reaction SiHCl3* → SiHCl2* + Cl* on Si-terminated NiSi2(111) precovered with 1.7 PF3 per nm², lateral cell area: 1.15 nm² | optB88-vdW//rev-vdW-DF2 (remark: not checked against measurements; an adsorbed state may be short-lived) | reaction energy with each species adsorbed separately: -1.09 eV